At the PBE0-D3(BJ)/SMD//B3LYP-D4 level, the aqueous cleavage of the Al-O bond of Al(OH)F(H2O)-OAl(OH)2(H2O) (a cluster model of Al2O3) by HF with H3O⁺ (3 further explicit waters, etchant at 1 mol/L, its parts already together, a path on which the metal first binds the new group) (remark: this method missed its lab check; includes the metal's uptake of water; the metal may hold too few waters; forms with a further bridge, which can be much lower, were left out) shows an activation free energy from the separated reactants to the first transition state (Al–F bond formation) at 25 °C of -43.6 kJ mol⁻¹, a ΔG‡(TS2) with respect to the separated reactants for Al–O bond scission at 25 °C of -54.0 kJ mol⁻¹ and a Gibbs energy ΔG of the post-reactive complex relative to the reactants at infinite separation (25 °C) of -78.0 kJ mol⁻¹.
At the PBE0-D3(BJ)/SMD//B3LYP-D4 level, the aqueous cleavage of the Si-H bond of Si(SiH3)2F-H (a cluster model of silicon) by NH2O⁻ (3 further explicit waters, etchant at 1 mol/L, associative path) (remark: this method missed its lab check; no saddle was found, so a constrained structure stands in for it) shows a Gibbs free energy of the first transition state (Si-O bond formation and H transfer) relative to the separated reactants at 25 °C of 28.1 kJ mol⁻¹.
According to LC-ωPBE-D3(BJ)/SMD//B3LYP-D4, the aqueous cleavage of the Ge-Ge bond of GeH(GeH3)2-GeH3 (a cluster model of germanium) by F⁻ with NH4⁺ (3 further explicit waters, etchant at 1 mol/L, its parts already together, direct path with no adduct) (remark: this method missed its lab check; no saddle was found, so a constrained structure stands in for it; in ωB97M-V/SMD it lies below a neighboring minimum, so is no barrier from that side) has a ΔG(TS1) vs. separated reactants (Ge-F forms, Ge-Ge breaks, 25 °C) of 162.2 kJ mol⁻¹.
According to ωB97M-V/C-PCM//B3LYP-D4, the aqueous oxidation of the Si-Si bond of Si(OSiH3)(SiH3)(OH)-SiH3 (a cluster model of silicon with oxygen) by peracetic acid (3 further explicit waters, etchant at 1 mol/L, multistep oxidation) (remark: this method missed its lab check; no saddle was found, so a constrained structure stands in for it) has an activation free energy from the separated reactants to the first transition state (Si–O bond formation) at 25 °C of 85.2 kJ mol⁻¹.
According to ωB97M-V/SMD//B3LYP-D4, the reaction of the SiGe model cluster Ge(SiH3)3-SiH3 with OH⁻ and N(CH3)4⁺ in water that breaks the Ge–Si bond (3 further explicit waters, etchant at 1 mol/L, its parts already together, direct path with no adduct) (remark: this method missed its lab check; in ωB97M-V/SMD it lies below a neighboring minimum, so is no barrier from that side) has a Gibbs energy at 25 °C of transition state 1 (Ge–O formation with Ge–Si scission) with respect to the infinitely separated reactants of 110.2 kJ mol⁻¹.
According to ωB97M-V/C-PCM//B3LYP-D4, the aqueous oxidation of the Si-Si bond of Si(OH)F-Si on an edge of a ten-atom cage cut from silicon and capped with H, as on a (100) face (a cluster model of silicon) by H2O2 with HCl (3 further explicit waters, etchant at 1 mol/L, its parts already together, multistep oxidation) (remark: this method missed its lab check; in ωB97M-V/SMD it lies below a neighboring minimum, so is no barrier from that side) has a Gibbs free energy of the first transition state (Si-O bond formation and 2 H transfers) relative to the separated reactants at 25 °C of 50.9 kJ mol⁻¹.
According to LC-ωPBE-D3(BJ)/SMD//B3LYP-D4, Si nitride Si-N bond cleavage by HF2⁻ (SiF3-N(SiH3)2 cluster, aqueous phase) (1 further explicit water, etchant at 1 mol/L, associative path) (remark: this method missed its lab check; no saddle was found, so a constrained structure stands in for it; in ωB97M-V/SMD it lies below a neighboring minimum, so is no barrier from that side; with so few waters the separated reactants lie too high, so the etchant seems too reactive) has an activation free energy from the separated reactants to the first transition state (Si–F bond formation) at 25 °C of 35.1 kJ mol⁻¹.
At the ωB97M-V/SMD//B3LYP-D4 level, the breaking of the germanium-germanium bond in GeH2(OH)-GeH3 (a molecular model of germanium) by the NH2O⁻ ion in water (3 further explicit waters, etchant at 1 mol/L, associative path) (remark: this method missed its lab check; no saddle was found, so a constrained structure stands in for it) shows an activation free energy from the separated reactants to the first transition state (Ge–O bond formation) at 25 °C of 27.6 kJ mol⁻¹.